Computed values

amorphous InGaZnO_x (In/Ga/Zn molar ratio 2/2/1), Ga atom (with a share of the trapped electrons; neighbours O at 1.90, 1.94 and 1.98 Å; nearest metal In at 2.64 Å; 3.4 Å from the defect) at interstitial H (charge -1; as a hydroxyl; nearest metals Zn at 2.3 Å, Ga at 2.4 Å, Ga at 2.4 Å, In at 2.8 Å and In at 2.9 Å) | r2SCAN meta-GGA (remark: such values missed their lab check; a learned potential made the glass; it may ionize in a larger cell; metals trap two of the electrons, and in HSE06 such forms are almost never as stable as charge +1) | NQCC C_Q for Ga-71: -22.1 MHz | EFG asymmetry parameter η: 0.35
clean Mo(110), bis(dimethylamino)dimethylsilane adsorbed, at a gas pressure of 10 Pa, in a 1.12 nm² simulation cell | transition-state theory on rev-vdW-DF2//r2SCAN+rVV10 (remark: this method missed its lab check on desorption; crowded by its periodic images) | log10 of the equilibrium fractional coverage by the intact molecule at 250 °C, ignoring reactions: -2.0
gas-phase dissociative ionization e⁻ + C6F5 → C6F4 (SMILES Fc1c#cc(F)c(F)c1F) + F⁺ + 2 e⁻, parent molecule: pentafluorophenyl radical | r2SCAN-D4//ωB97X-D3(BJ) (remark: not checked against measurements) | thermochemical threshold E_th(0 K): 21.66 eV
dissociation of adsorbed W(N(CH3)2) into W* and N(CH3)2* on W(110) | harmonic transition-state theory on rev-vdW-DF2 (remark: this method missed its lab check on barriers) | log10 k_f(200 °C) in s⁻¹: 6.9 | log10 k_f(300 °C) in s⁻¹: 7.9 | log10 k_f(400 °C) in s⁻¹: 8.7 | log10 of the reverse rate constant in s⁻¹ at 300 °C, per site at unit coverages: 6.7